compound  symmetry  functional  minimum distance from Pt to its nearest neighbors [angstrom]  first-shell Pt bond distance (max.) [angstrom]
HfTaPt₁₀  C2/m, monoclinic  r²SCAN  2.709  2.925
RhPt₅  C2/m, monoclinic  r²SCAN  2.741  2.804
Pt₄Si₃Ge  Pm, monoclinic  r²SCAN  2.398  3.012
CoPt3  C2/m  r²SCAN  2.687  2.774